crystal & symmetry & method & density of electronic states g(E) within roughly 0.2 eV on either side of the Fermi level [states/eV per atom] \\
\hline
CaRu2Zn2B & P4/mmm & AM05 & 0.663 \\